[RPBE//r2SCAN+rVV10] β-Si₃N₄(0001), surface coverage 6.0 NH₂ nm⁻² and 6.0 NH nm⁻², reaction N-H* + Hf(MeCp)2Me(OMe) → N-Hf(MeCp)2(OMe)* + CH4 (first ligand exchange), 1.50 nm² surface cell (remark: not checked against measurements): adsorption energy before reaction (negative if bound) = 0.40 eV, overall reaction energy, from separated reactants to separated products = 0.35 eV, reaction energy ΔE, separated reactants → separated products, at the most favorable site found = 0.10 eV, reaction energy to the adsorbed product state, referenced to the separated reactants, before desorption = 0.43 eV, desorption energy of the volatile product = -0.08 eV